Compound  Space group  Case  Method  Remark  Result
outward diffusion of B at the Si/Ti-terminated Ti5Si3(0001) surface  -  2.1 B atoms/nm², from its most stable site 2.15 to 4.3 Å deep to that up to 2.15 Å deep  rev-vdW-DF2  not checked against measurements  overall barrier (without zero-point energy) 3.13 eV; zero-point correction to the barrier -0.03 eV; rate prefactor (300 °C) 8.8e+12 s⁻¹
intermediate of the gas-phase reaction Hf(CH3O)(MeCp)2(CH3) + SiH(NH2)3 → HfH(MeCp)2(CH3) + Si(NH2)3(OCH3)  -  singlet, with both the old and the new bonds; second reactant: a molecular model of a hydride on nitride; surface modeled: silicon nitride  ωB97X-D3(BJ)  -  Si-O distance (bond that the reaction forms) 1.88 Å; Si-O Mayer bond order (bond that the reaction forms) 0.53
shorted capacitor of wurtzite Al0.67Sc0.33N (0001) on Pt(111) and under Pd(111)  -  8 cation planes thick, ordered alloy with zigzag chains of the rarer cation, fcc Pt and fcc Pd strained to fit the film, abrupt single-domain model  PBEsol on r2SCAN+rVV10 geometries  not checked against measurements  difference between the polarities in the two interfaces' mean electron barrier (polarized up minus down) -0.27 eV; energy difference between the polarities (polarized up minus down) 0.10 J/m²
monoclinic HfO2  P21/c  S on O's site next to S on O's site, charge +1, spin 1/2, on the O site with 3 Hf at a mean 2.08 Å and the O site with 3 Hf at a mean 2.08 Å, about C1 symmetry, nucleus: O with 4 Hf at 2.14 to 2.26 Å, 2.97 Å from the atom with the most spin  DD-PBE0 on HSE06 geometries  this charge is never the stable one  isotropic ¹⁷O hyperfine coupling a -9.50 MHz; axial ¹⁷O hyperfine coupling b (A∥ = a + 2b) -2.50 MHz; net spin on the atom (in its Voronoi cell) 0.019 electrons
C1 N1 Ti2  I4_1/amd, #141  vacancy-assisted potassium migration, atomically ordered alloy, impurity substituting for titanium and paired with a vacant titanium site  DFT-r2SCAN  not checked against measurements; the host rearranges differently round the pair and the lone vacancy  solute-vacancy binding energy (positive if they attract) 0.45 eV
Al1 F3  -  primary knock-on aluminum atom, α-AlF3, PKA with 6 F neighbours, 176-atom cell, T = 0 K, launched ~3° off [0001], 52° off the nearest bond, impact parameter 1.4 Å with the F atom 1.1 Å ahead, one run, PKA energy 9.09 eV  HSE06 on r2SCAN geometries  not checked against measurements  potential energy over the perfect crystal's (at the trajectory's highest frame) 7.72 eV
gas-phase dissociative electron attachment e⁻ + TiCpF2 → TiF2⁻ + Cp  -  -  CCSD(T)//ωB97X-D3(BJ)  not checked against measurements  thermochemical threshold energy at 0 K 3.28 eV
additional O atom in a-Ni60Nb40  -  in one cell, at the highest saddle of the easiest endless path, with nearby atoms Ni 1.96, Nb 2.00, Nb 2.06, Ni 2.10, Nb 2.43 Å away  DFT-r2SCAN  a learned potential made the glass  Bader charge of O -1.22 e; rough partial volume of O 6.2 Å³; largest displacement of a host atom (one of Nb) 0.47 Å
Mg1 O1  -  sodium substituting for magnesium (Na(Mg)), charge 0, spin 1/2, about Cs symmetry, nucleus: O with 5 Mg at 2.02 to 2.12 Å and 1 Na at 2.21 Å, 3.09 Å from the atom with the most spin, mean of 2 alike  r2SCAN on HSE06 geometries  HSE06, which gave the structure, may spread the hole too far; its structure isn't quite that of the measured centre  quadrupole coupling eQVzz/h of ¹⁷O 1.53 MHz; net spin on the atom (in its Voronoi cell) 0.041 electrons
reaction Ru(CH2CHCHCH2)(PhEt)* → Ru(cyclo[C(CH2CH2)CHCHCHCHCH])(CH2CHCHCH2)* + H* on Ru(10-15) precovered with 1.2 PhEt per nm²  -  1.69 nm² cell, PhEt: ethylbenzene  r2SCAN+rVV10//rev-vdW-DF2  the same calculation in rev-vdW-DF2 missed its lab check on clean surfaces' barriers; the barrier may be too high, as the path starts above the reactants' lowest state  energy of the transition state relative to the gas-phase reactant -4.56 eV
reaction Al(iPr-amd)Cl2* → Al(iPr-amd)Cl* + Cl* on Al-terminated NiAl(100)  -  iPr-amd: N,N'-diisopropylacetamidinate  harmonic transition-state theory on rev-vdW-DF2  this method missed its lab check on barriers  log10 of the forward rate constant in s⁻¹ (200 °C) 9.5; log10 of the forward rate constant in s⁻¹ (300 °C) 10.1; log10 of the forward rate constant in s⁻¹ (400 °C) 10.6; log10 of the backward rate constant in s⁻¹ (300 °C, per site at unit coverages) 6.3; log10 of the reaction probability per collision from the gas (300 °C) 0.0
O vacancy in amorphous In–Zn–O with a cation ratio In:Zn of 1:1  -  162-atom model no. 6  HISS + transition-state theory with r2SCAN prefactors  a learned potential made the glass; not checked against measurements  activation energy of the defect's diffusivity (charge +2, 100 to 400 °C) 1.38 eV; log10 of the diffusivity's Arrhenius prefactor in cm²/s (charge +2, 100 to 400 °C) -0.8
amorphous indium antimony oxide (In:Sb = 5:1 in atomic ratio) with interstitial hydrogen  -  mean across sites  DD-PBE0  a learned potential made the glass; not checked against measurements  lowest single-hop barrier (charge +1, the proton moves to another O) 0.69 eV
non-crystalline Ga2O3  -  O atom (neighbours Ga at 1.84 Å (which has 4 O), Ga at 1.89 Å (4 O), Ga at 1.93 Å (4 O)), defect-free, melt-quenched sample 7, broadened by 1 eV, energy scale aligned to the experimental peak of ZnO  LAK with a full core hole on r2SCAN geometries  such values missed their lab check; a learned potential made the glass  onset of the O K-edge absorption (where the cross-section reaches 0.25 Mb) 532.92 eV; centroid of the O K-edge absorption (over 528 to 548 eV) 538.81 eV; peak energy of the O K-edge absorption (1st of 2 peaks) 534.3 eV; peak energy of the O K-edge absorption (2nd of 2 peaks) 538.3 eV
reaction HfH(Cp)* → HfH* + (Cp)* on Hf/N-terminated HfN(100)  -  -  harmonic transition-state theory on rev-vdW-DF2  this method missed its lab check on barriers  log10 of the forward rate constant in s⁻¹ (200 °C) -6.7; log10 of the forward rate constant in s⁻¹ (300 °C) -3.2; log10 of the forward rate constant in s⁻¹ (400 °C) -0.7; log10 of the backward rate constant in s⁻¹ (300 °C, per site at unit coverages) 7.1
HfZrO4  Pc  S on O's site, polar orthorhombic phase, Hf and Zr in alternate (001) planes, charge 0, at a 3-fold site of O, C1 symmetry  DFT-r2SCAN  -  mean distance from S to 2 Hf neighbours (for the defect's S) 2.374 Å; net spin moment 0 μB
Ga1 N1  P6_3mc, #186  Li_i at a pure-edge threading dislocation with b = 1/3⟨11-20⟩, Burgers vector 1/3⟨11-20⟩, line along [0001], glide plane (1-100), core structure: 8 ring, one defect per 10.4 Å of line  HSE06 on r2SCAN geometries  not checked against measurements  most stable charge state (at the core, Fermi level at mid-gap) 1 e; most stable charge state (in the bulk, Fermi level at mid-gap) 1 e; transition level above the bulk valence band (+1/0, at the core) 2.20 eV; transition level above the bulk valence band (0/-1, at the core) 2.22 eV
SiH3N(CH3)2* dissociation into SiH2N(CH3)2* and H* on Si-terminated CoSi2(111) with 5.4 preadsorbed Co atoms per nm²  -  surface cell area 1.12 nm²  harmonic transition-state theory on rev-vdW-DF2  this method missed its lab check on clean surfaces' barriers; an adsorbed state may be short-lived; it may split as it lands; no saddle was found on the path; may be too fast, as any rise to the separated fragments isn't counted  log10 of the forward rate constant in s⁻¹ (200 °C) 13.0; log10 of the forward rate constant in s⁻¹ (300 °C) 13.1; log10 of the forward rate constant in s⁻¹ (400 °C) 13.1
Al on Zr's site near the interface of amorphous ZrO2 on amorphous Al2O3  -  1.3 Å into the amorphous ZrO2 from interface 1, at a site bonded to 7 O, Fermi level at the VBM of amorphous ZrO2, against fcc Al and hcp Zr  DFT-r2SCAN  one site in one model; not checked against measurements  formation energy (charge -1) 4.75 eV
reaction ZrCp2Cl2* + SiCl3* → ZrCp2Cl* + SiCl4* on Si-terminated ZrSi2(021) (axes c < a < b)  -  -  harmonic transition-state theory on RPBE//rev-vdW-DF2  a lower minimum than the products' lies just after the saddle  log10 of the backward rate constant in s⁻¹ (300 °C, per site at unit coverages) 3.8
transition state for cleaving the Hf-O bond of the HfF3-OHf(OH)3 cluster model of HfO2 with water in aqueous solution  -  3 further explicit waters, in pure water, hydrolysis; at this point: Hf-O breaks  ωB97M-V/SMD//B3LYP-D4  -  Hf-O Wiberg bond order (bond to the leaving group) 0.06; intrinsic atomic orbital charge on the central Hf 1.89 e; intrinsic atomic orbital charge on the leaving O -0.84 e
Mo-O bond breaking by H3PO4(aq) in MoO3 modeled as a MoO2(OH)-OMoO2OH cluster  -  4 additional explicit waters, etchant concentration 1 mol/L, via initial coordination of the entering group to the metal  r2SCAN-D4/SMD//B3LYP-D4  this method missed its lab check; includes the metal's uptake of water; the metal may hold too few waters; forms with a further bridge, which can be much lower, were left out  Gibbs energy of the reactant complex relative to the separated reactants (25 °C) -19.9 kJ/mol; Gibbs energy of the first transition state relative to the separated reactants (Mo-O forms, 25 °C) -11.8 kJ/mol; Gibbs energy of the first intermediate relative to the separated reactants (with the bond whole and a new group other than water on the metal, 25 °C) -27.6 kJ/mol; Gibbs energy of the second transition state relative to the separated reactants (H transfer, 25 °C) -3.2 kJ/mol; Gibbs energy of the second intermediate relative to the separated reactants (with the bond whole and a new group other than water on the metal, 25 °C) -6.9 kJ/mol; Gibbs energy of the third transition state relative to the separated reactants (Mo-O breaks, 25 °C) 12.5 kJ/mol
amorphous Ga-Zn mixed oxide with a molar Ga-to-Zn ratio of 5:1  -  O atom (bonded to 3 Ga at 1.86 to 1.98 Å), quenched, defect-free, sample ID 3  HSE06 on r2SCAN geometries  such values missed their lab check; a learned potential made the glass; the sign means little, as η is near 1  quadrupole coupling C_Q of ¹⁷O 5.14 MHz
bilayer of α-In2Se3-type In2Te3 (fourfold side up) on α-In2Se3-type In2Te3 (fourfold side down) sliding from AbBcA BaCcB to AbBcA CbAaC stacking  -  stacking sequence read from the bottom up, capital letters denote anions  r2SCAN+rVV10  not checked against measurements; a layer's own planes slip at some shifts, so it may keep its form only by symmetry; a change to the β form may be easier than sliding  sliding barrier 27.25 meV per unit cell; sliding barrier per area 1.683 meV/Å²